| compound | space group | functional | ρλ along the worst axis [×10⁻¹⁶ Ω m²] |
|---|---|---|---|
| NbRu2Zn | P4/mmm | r²SCAN | 21.1 |